{"formula": "δ-Ni2Si(010) with a flat, clean surface", "case": "primitive surface cell", "xc": "PBEsol + Boltzmann transport", "remark": "the same calculation in r2SCAN missed its lab check on pure metals", "1 - p (0 for a specular surface)": 0.300, "current-direction-averaged slope of film resistivity versus inverse thickness per surface, thick-film limit [μΩ cm nm]": 6.29, "surface-scattering contribution to the resistivity–thickness product per surface, thick-film limit, current along [100] [μΩ cm nm]": 5.94, "surface-scattering contribution to the resistivity–thickness product per surface, thick-film limit, current along [001] [μΩ cm nm]": 6.63, "drift-momentum loss fraction 1 − p on electron scattering, as calculated before relaxation (specular = 0)": 0.310, "(ρ − ρ_bulk)·d per surface of a thick film in the fully diffuse limit [μΩ cm nm]": 20.93}
{"formula": "hydroxylated bixbyite In2O3(111) surface with 3.4 bridging OH groups per nm²", "case": "reacted EtSH (split into C2H5S (on In) and H (on O)), adsorbate coverage of 0.56 per nm²", "xc": "r2SCAN on r2SCAN+rVV10 geometries", "remark": "other products may be lower", "vacuum level (VL) shift due to the adsorbate, referenced to the adsorbate-free surface [eV]": 0.24}
{"formula": "Ru(C6H6)···HI precursor complex on the gas-phase oxidative-addition pathway to RuH(C6H6)I", "case": "2S+1 = 3", "xc": "ωB97X-D3(BJ)", "Hirshfeld fragment charge (first reactant) [e]": -0.11, "fragment spin population of reactant 1": 1.88}
{"formula": "Dy2O3", "sg": "Ia-3", "case": "La on Dy's site, on the 8a site with 6 O neighbours at a mean 2.28 Å", "xc": "r2SCAN", "minimum La–O interatomic distance in charge state -1 [Å]": 2.40, "La off-site displacement, q = -1 [Å]": 0.15}
{"formula": "one V atom on free-standing pristine monolayer 1T-PtSe2", "xc": "rev-vdW-DF2 on r2SCAN+rVV10 geometries", "remark": "not checked against measurements", "E_b for penetration through the sheet, from the most stable site [eV]": 1.72}
{"formula": "[Ti(OH)(H2O)5]³⁺(aq) ⇌ [TiO(H2O)5]²⁺(aq) + H⁺(aq)", "xc": "r2SCAN-D4/SMD//B3LYP-D4 with 12 explicit outer waters", "remark": "the same calculation in ωB97M-V/SMD missed its lab check; the method's mean absolute error on like measurements is 2.6 log units", "pKa (25 °C)": -1.8}
{"formula": "bare W(110) surface", "case": "MoOF4 adsorbed on a full inhibitor layer of acetylacetone (enol) (bound by Hacac → C5H7O2* + ½ H2; 2.7 per nm²), at a gas pressure of 10 Pa, in a 1.48 nm² simulation cell", "xc": "transition-state theory on rev-vdW-DF2//r2SCAN+rVV10", "remark": "not checked against measurements; the adsorbed precursor is ionized, so this holds only at about one per cell; with estimated vibrations", "log10(θ) at adsorption-desorption equilibrium for the intact molecule, 400 °C, reactions ignored": -6.0}
{"formula": "missing oxygen atom in the amorphous Ga2O3 network", "case": "N = 180 atoms, sample 7, E_F − E_CBM = 0, with respect to ½O2", "xc": "HSE06", "remark": "a learned potential made the glass; not checked against measurements; corrected for the glass's own relaxation", "E_f + E_m (lowest formation energy, long-range migration barrier), q = +2 [eV]": 4.74}
{"formula": "aqueous-phase [Ga(C3H2O4)(H2O)4]+", "case": "octahedral, singlet, ligand bound by 2 carboxyl O; ligand, in any protonation state: malonate", "xc": "B3LYP-D4/C-PCM with no outer waters", "d(O–H) of the most positively charged hydrogen [Å]": 0.974, "zero-point vibrational energy (ZPVE) [kJ mol⁻¹]": 409.8, "number of atoms coordinated to Ga": 6}
{"formula": "the gas-phase dissociative ionization e⁻ + RhF(CO)3 → Rh(CO)3 + F⁺ + 2 e⁻", "xc": "PBE0-D3(BJ)//ωB97X-D3(BJ)", "remark": "not checked against measurements", "thermochemical threshold E_th(0 K) [eV]": 21.57}
{"formula": "monoclinic (P21/c) phase of ZrO2 doped with Ce at 12.5% of cation sites in a planar arrangement filling adjacent cation layers in sequence, perpendicular to the polar phase's c axis", "case": "Zr28Ce4O64 periodic cell, no epitaxial constraint, relaxed lattice", "xc": "r2SCAN+rVV10", "mean Born dynamical charge of Ce [e]": 5.54, "mean Born dynamical charge of Zr [e]": 5.37, "mean Born dynamical charge of O [e]": -2.69}
{"formula": "ClF3 adsorbed on amorphous Si3N4 with 4.3 NH2 and 4.3 NH per nm²", "case": "molecular adsorption, coverage 0.86 nm⁻²", "xc": "HSE06-D3//r2SCAN+rVV10", "remark": "not checked against measurements; one small patch, and a learned potential made the glass; the surface is metastable, as it has a lower form; at best metastable, as a reacted form is lower in r2SCAN+rVV10", "adsorbate binding energy E_b (more negative = stronger binding) [eV]": -1.20}
{"formula": "solid Sb2Cl10 (SMILES [Cl][Sb-]1([Cl])([Cl])([Cl])[Cl+][Sb-]([Cl])([Cl])([Cl])([Cl])[Cl+]1)", "case": "molecular solid crystallizing in P21/c, primitive cell containing 4 formula units", "xc": "PBE0-D4//rev-vdW-DF2", "remark": "the same calculation in rev-vdW-DF2 missed its lab check on differences between like compounds; melting and decomposition are ignored", "log₁₀[p_vap(-25 °C)/Pa]": 0.7, "log₁₀[p_vap(25 °C)/Pa]": 3.0, "log₁₀[p_vap(75 °C)/Pa]": 4.7, "solid–vapour equilibrium temperature at 1 Torr [K]": 276}
{"formula": "bare Ru(0001) surface", "case": "reaction HfCl4 → HfCl3* + Cl* at a full inhibitor layer of butanoic acid (bound by nPrCOOH → C4H7O2* + ½ H2; 6.3 per nm²), less one molecule per cell,, at a gas pressure of 10 Pa, in a 1.57 nm² simulation cell", "xc": "transition-state theory on optB88-vdW//r2SCAN+rVV10", "remark": "not checked against measurements; from a constrained structure, not a true saddle; includes a rearrangement of the surface; the inhibitors move aside, over an unknown barrier; the top may be a constrained point on the way into the layer; with estimated vibrations", "log10 of the site-normalized net reaction rate in s⁻¹ at 150 °C, with competing channels neglected": -6.5, "log10 of the site-normalized net reaction rate in s⁻¹ at 250 °C, with competing channels neglected": -5.4, "log10 of the site-normalized net reaction rate in s⁻¹ at 350 °C, with competing channels neglected": -4.6}
{"formula": "Si-terminated MnP-type RhSi(011) with one Si atom replaced by Sb at a depth of 1.4 Å", "case": "lattice parameters b < a < c, Sb moves off the lattice site on relaxation", "xc": "RPBE on rescaled rev-vdW-DF2 geometries", "remark": "the same calculation in rev-vdW-DF2 missed its lab check on pure metals", "formation energy of substitutional Sb at the Si site relative to SbH3(g) − 3/2 H2(g) and Si(s) [eV]": -0.17, "segregation energy E_seg with respect to the same type of site at a depth of 4.2 Å (negative if this site is favoured) [eV]": -0.55}
{"formula": "bare Mo(110) surface", "case": "reaction MoOCl4 → MoCl4* + O* at a full inhibitor layer of butylphosphonic acid (bound by BuPO3H2 → PC4H10O3* + ½ H2; 5.9 per nm²), cell footprint 1.54 nm²", "xc": "rev-vdW-DF2//r2SCAN+rVV10", "remark": "not checked against measurements; its electronic state is in doubt; other bonds change too; the inhibitors move aside, over an unknown barrier; the top may be a constrained point on the way into the layer", "ΔE‡ relative to the separated reactants [eV]": 7.05, "transition-state destabilization by the inhibitor (positive if raised), inhibited minus uninhibited surface at their respective best sites [eV]": 12.71}
{"formula": "α-quartz SiO2(0001) with 9.7 geminal silanols per nm², then modified (added HF: 0.7 per nm²)", "case": "recoil ejection of F from the surface, kick along the outward normal to the F atom, which has 1 F-Si bond to the surface and lies 2.44 Å below the highest atom, 1.44 nm² cell at 0 K, one trajectory after a recoil of 10.22 eV", "xc": "r2SCAN molecular dynamics", "potential energy change at 57.2 fs [eV]": 7.40, "potential energy change at 70.7 fs [eV]": 7.68}
{"formula": "gallium monophosphide", "sg": "No. 216", "case": "Sn_P at the (111) CTB, rotational twin, -1 charge state, energy zero at its bulk site on the lower-energy side of the polar interface", "xc": "r2SCAN (VASP)", "remark": "not checked against measurements; uncertain by about 0.005 eV from the potential step across the fault", "site energy at 1.2 Å from the fault center toward the cation face (hexagonal stacking) [eV]": -0.030, "site energy E_site in cubic (ABC) stacking at a distance of 2.0 Å from the central plane of the fault in the anion-face direction [eV]": -0.006, "site energy ΔE in a cubic stacking environment, 4.3 Å from the centre of the planar defect towards the cation-terminated face [eV]": -0.001, "site energy E_site in cubic (ABC) stacking at a distance of 5.1 Å from the central plane of the fault in the anion-face direction [eV]": 0.003, "site energy ΔE in a cubic stacking environment, 7.5 Å from the centre of the planar defect towards the cation-terminated face [eV]": 0.000}
{"formula": "gas-phase reaction GaH2(OEt) → GaH3 + MeCHO", "xc": "CCSD(T)//PBE0-D3(BJ)", "remark": "not checked against measurements", "reaction enthalpy at 298 K [kJ mol⁻¹]": 130.6}
{"formula": "non-crystalline Ta30Al45C25", "case": "liquid-quenched", "xc": "r2SCAN on PBEsol geometries", "remark": "some light atoms bonded to each other; a learned potential made the glass", "rough fraction of the site-projected N(E_F) on Ta sites [%]": 79, "rough fraction of the site-projected N(E_F) on Al sites [%]": 12, "rough fraction of the site-projected N(E_F) on C sites [%]": 9}
{"formula": "isolated slab with 6 metal-atom layers built from bulk P42/nmc HfO2 in the (110) orientation", "case": "hkl in the 3.6 × 3.6 × 5.2 Å cell setting, 1 HF/26 Å² adsorbed on each face", "xc": "r2SCAN on r2SCAN+rVV10 geometries", "remark": "not checked against measurements", "bulk energy of the parent phase with respect to monoclinic P21/c bulk [meV per cation]": 147.5}
{"formula": "EtCOOH adsorbed on Si(100)-(2×1), with one OH and one H on each dimer, and every OH on the same side of the row", "case": "molecular adsorption, coverage 0.85 nm⁻²", "xc": "r2SCAN+rVV10", "remark": "at best metastable, as a reacted form is lower in r2SCAN+rVV10", "E_def(surface) [eV]": 0.17, "molecular deformation energy on adsorption [eV]": 0.10, "interaction term of the adsorption energy, with adsorbate and surface in their deformed geometries [eV]": -1.06, "E_ads,nl (nonlocal dispersion part of the adsorption energy) [eV]": -0.25}
{"formula": "BePd3", "sg": "No. 63", "case": "crystal structure from r2SCAN, cell edges a, c, b in order of increasing length", "xc": "r2SCAN + spin-orbit coupling + Boltzmann transport with a constant mean free path", "remark": "the same calculation in r2SCAN missed its lab check", "ordinary R_H at 295 K (H ∥ a, low-field limit, negative if electron-like) [×10⁻¹⁰ m³/C]": -1.62, "ordinary Hall coefficient for B ∥ b and ω_cτ ≪ 1 at 295 K (R_H < 0 for electrons) [×10⁻¹⁰ m³/C]": -2.04, "ordinary Hall coefficient R_0 in the low-field limit (T = 295 K, H ∥ c, negative for electrons) [×10⁻¹⁰ m³/C]": -1.39, "low-field ordinary Hall constant at 295 K, averaged over field directions (positive if hole-like) [×10⁻¹⁰ m³/C]": -1.68}
{"formula": "gaseous PbOF⁺", "case": "cation of: fluorooxolead", "xc": "ωB97M-V//ωB97X-D3(BJ)", "remark": "a ground state's spin is unsure", "ground-state multiplicity": 1}
{"formula": "conversion of aqueous [Ni(H2O)6]²⁺ to [Ni(H2NSO3)(H2O)5]⁺ by uptake of H2NSO3⁻ and loss of H2O", "case": "ligand, in any protonation state: sulfamate", "xc": "ωB97M-V/SMD//B3LYP-D4 with 12 explicit outer waters", "remark": "this method missed its lab check; the method's mean absolute error on like measurements is 1.8 log units", "log10 of the complex formation constant at 25 °C": 2.6, "ΔG°_rxn(25 °C) [kJ mol⁻¹]": -14.9}
{"formula": "RP-phase Sr2TiO4", "case": "I4/mmm phase, (001) film, biaxial strain of +2%", "xc": "HSE06 on r2SCAN+rVV10 geometries", "remark": "not checked against measurements", "calculated energy gap [eV]": 3.4}
{"formula": "amorphous Al2O3 surface bearing 7.2 OH groups per nm²", "case": "reaction PCl3 → PCl2(HO)* + Cl* (in which its P-Cl bond parts, with what it took from the surface in brackets), cell footprint 1.11 nm²", "xc": "HSE06-D3(BJ)//r2SCAN+rVV10", "remark": "not checked against measurements; a product has no bond to the surface, and might desorb; one patch of a glass that a learned potential made; the slab has a lower form", "ΔE_r for forming the adsorbed products from the non-interacting reactants, with the surface annealed [eV]": -1.42}
{"formula": "clean RuAl(110) surface", "case": "B atom (in B2H4; bonded to 2 H and B, and to 2 Ru of the surface) of reacted B2H6 (split into B2H4 (on Ru) and 2 × H (on Ru)), adsorbate coverage of 1.00 per nm²", "xc": "RPBE ΔSCF on r2SCAN+rVV10 geometries", "remark": "its lab check passed, but had no case like this; other products may be lower", "B 1s core-level binding energy (CLBE, Fermi-level reference, aligned to one measured peak) [eV]": 189.68}
{"formula": "La-doped layered hexagonal Al0.67Sc0.33N (16.7% of cation sites, layers held flat)", "case": "epitaxial constraint: wurtzite-phase (0001), biaxial strain +1%, single quasirandom configuration, Al24Sc16La8N48", "xc": "r2SCAN+rVV10", "effective CN of Al": 3.6, "mean bond length around Al [Å]": 1.897, "effective CN of Sc": 4.3, "mean bond length around Sc [Å]": 2.104, "effective CN of La": 4.3, "mean bond length around La [Å]": 2.356}
{"formula": "amorphous InGaZnO4 of low density (5.53 g/cm³)", "case": "Zn atom (bonded to 3 O; 2.66 Å from the defect) at an O vacancy holding one H (charge -1; as H on metal; the missing O was bonded to 1 Ga and 3 Zn; nearest metals Zn at 2.0 Å, Ga at 2.2 Å, Zn at 2.5 Å, Zn at 2.5 Å and Zn at 2.7 Å)", "xc": "HSE06 on r2SCAN geometries", "remark": "such values missed their lab check; a learned potential made the glass; it may ionize in a larger cell; metals trap two of the electrons, and in HSE06 such forms are almost never as stable as charge +1", "⁶⁷Zn quadrupolar coupling constant C_Q [MHz]": -19.3}
{"formula": "the reaction SiClOC(CH3)(CHC(CH3)(O))* → SiOC(CH3)(CHC(CH3)(O))* + Cl* on Si-terminated IrSi(011) (axes b < a < c)", "xc": "harmonic transition-state theory on rev-vdW-DF2", "remark": "this method missed its lab check on barriers", "log10(k_f/s⁻¹) at 200 °C": 8.2, "log10(k_f/s⁻¹) at 300 °C": 9.0, "log10(k_f/s⁻¹) at 400 °C": 9.5, "log₁₀(k_−1/s⁻¹), reverse step, per site with θ = 1 for each reacting adsorbate, T = 300 °C": 12.0}
{"formula": "the gas-phase dissociative ionization e⁻ + AlCl(NH2)2 → Al(NH2)2⁺ + Cl + 2 e⁻", "xc": "r2SCAN-D4//ωB97X-D3(BJ)", "remark": "not checked against measurements", "thermochemical threshold E_th(0 K) [eV]": 11.93}